Task: estimate the PBE result for Y4O4BrCl3 (space group I4mm).
Answer: formation energy -3.07 eV/atom

Q: What does rev-vdW-DF2 give for ThCr2Si2-type BaRh2As2 (space group I4/mmm)?
A: The formation energy is -0.69 eV/atom.

Task: estimate the PBEsol result for orthorhombic SrSnO3 (space group Pnma) (remark: doubtful: it includes the strain energy of another functional's geometry).
Answer: formation energy -2.32 eV/atom

Q: What does PBE give for In3GaPAs3 (space group Pm)?
A: The formation energy is -0.27 eV/atom.